Simulation summary

Calculations on the Ba₈MgZn₁₅O₂₄(110) surface (space group Fmm2) with r2SCAN yield a surface energy of 1.1 J/m2. With r2SCAN+rVV10, we obtain for the (211) surface of Cs2HgSnTe4 (space group I-42m) a surface energy of 0.3 J/m2. Calculations on the Mg₂CdWO₆(100) surface (space group P2₁) with r2SCAN yield a surface energy of 1.2 J/m2. With r2SCAN+U, we obtain for the Ca₃CuNi₄(SO₄)₈(101̄) surface (space group P1̄) a surface energy of 0.6 J/m2. Calculations on the Cs₂AgBiCl₆ double perovskite(210) surface with r2SCAN+rVV10 yield a surface energy of 0.3 J/m2. Calculations on the TbMgNi(010) surface (space group Cmcm) (alternative slab cut, spin polarization off) with r2SCAN yield a surface energy of 0.9 J/m2. Calculations on the Pt₆ZnSb(110) surface (space group Fm3̄m) with r2SCAN yield a surface energy of 1.5 J/m2. Calculations on the Ta₃Mo(015) surface (space group Immm) with r2SCAN yield a surface energy of 3.0 J/m2.